Computed values

## Ba2SrTi3O9 [Amm2], +0.8% biaxial strain in the (001) plane
GGA-PBEsol results
longest Ti–neighbour distance in the first coordination sphere: 2.124 Å
strain perpendicular to the (001) plane: -0.430 %

## HfZr2TiN4 [Imm2], +1.5% biaxial strain in the (001) plane
GGA-PBE results
longest Ti–neighbour distance in the first coordination sphere: 2.249 Å
strain perpendicular to the (001) plane: -0.789 %

## TiTaCo2Al8 [Imm2], +3% biaxial strain in the (001) plane
GGA-PBEsol results
longest Ti–neighbour distance in the first coordination sphere: 3.047 Å
strain perpendicular to the (001) plane: -2.408 %

## C54-TiSi2, -0.5% uniaxial strain along [001]
GGA-PBE results
longest Ti–neighbour distance in the first coordination sphere: 2.784 Å
mean strain normal to the load axis: 0.073 %

## Ba2TiSnO6 [Pmm2], -1.6% uniaxial strain along [001]
r2SCAN meta-GGA results
longest Ti–neighbour distance in the first coordination sphere: 2.045 Å
mean strain normal to the load axis: 0.367 %

## Ti2GeSi3 [C222]
r2SCAN meta-GGA results
longest Ti–neighbour distance in the first coordination sphere: 2.811 Å

## TiSO5 [Pnma], at 6 GPa
GGA-PBEsol results
longest Ti–neighbour distance in the first coordination sphere: 2.041 Å
volumetric change: -5.650 %

## Zr2TiPtSi4 [Pm], -2% biaxial strain in the (001) plane
r2SCAN meta-GGA results
longest Ti–neighbour distance in the first coordination sphere: 3.229 Å
strain perpendicular to the (001) plane: 2.555 %

## HfTi2N3 [Immm], -1.2% uniaxial strain along [100]
GGA-PBE results
longest Ti–neighbour distance in the first coordination sphere: 2.204 Å
mean strain normal to the load axis: 0.289 %

## SrPbTi2O6 [Pmm2]
GGA-PBE results
longest Ti–neighbour distance in the first coordination sphere: 2.036 Å

## TiPt3Si3Ge [Pm], -2% uniaxial strain along [010]
GGA-PBEsol results
longest Ti–neighbour distance in the first coordination sphere: 2.976 Å
mean strain normal to the load axis: 0.725 %

## Ti2Sn2S5Te3 [Pm], -1.2% biaxial strain in the (001) plane
PBE+D3(BJ) results
longest Ti–neighbour distance in the first coordination sphere: 2.477 Å
strain perpendicular to the (001) plane: 0.939 %

## WTiMo2Te8 [Pmm2]
rev-vdW-DF2 results
longest Ti–neighbour distance in the first coordination sphere: 2.793 Å

## Ti3V3C2N4 [C2/m], +2.4% biaxial strain in the (001) plane
GGA-PBE results
longest Ti–neighbour distance in the first coordination sphere: 2.190 Å
strain perpendicular to the (001) plane: -1.183 %

## HfTi3Si3Ge [Pm], +1.2% biaxial strain in the (010) plane
GGA-PBE results
longest Ti–neighbour distance in the first coordination sphere: 2.892 Å
strain perpendicular to the (010) plane: -0.923 %

## PbTiO4 [Cmmm], +1.2% biaxial strain in the (001) plane
DFT-LDA results
longest Ti–neighbour distance in the first coordination sphere: 1.973 Å
strain perpendicular to the (001) plane: -0.838 %

## TiPtSi [Pnma]
r2SCAN meta-GGA results
longest Ti–neighbour distance in the first coordination sphere: 3.368 Å

## TiTaAl6 [C2/m], +2% biaxial strain in the (001) plane
GGA-PBEsol results
longest Ti–neighbour distance in the first coordination sphere: 2.919 Å
strain perpendicular to the (001) plane: -1.158 %

## Ti2NbN3 [Immm], +0.75% uniaxial strain along [100]
GGA-PBE results
longest Ti–neighbour distance in the first coordination sphere: 2.155 Å
mean strain normal to the load axis: -0.210 %

## Hf2Ti3N5 [C2/m], -2.4% biaxial strain in the (001) plane
GGA-PBEsol results
longest Ti–neighbour distance in the first coordination sphere: 2.179 Å
strain perpendicular to the (001) plane: 1.547 %

## ZrTiGe2 [Pmma], -2% biaxial strain in the (001) plane
GGA-PBEsol results
longest Ti–neighbour distance in the first coordination sphere: 3.171 Å
strain perpendicular to the (001) plane: 2.273 %

## TiSnS4 [Pc], +2.4% biaxial strain in the (001) plane, other dimensions held
GGA-PBEsol results
remark: doubtful
longest Ti–neighbour distance in the first coordination sphere: 2.931 Å

## BaPbTi2O6 [Pmm2]
GGA-PBE results
longest Ti–neighbour distance in the first coordination sphere: 2.006 Å

## Hf2ZrTiO8 [Cm], -3% biaxial strain in the (010) plane
r2SCAN meta-GGA results
longest Ti–neighbour distance in the first coordination sphere: 2.043 Å
strain perpendicular to the (010) plane: 2.147 %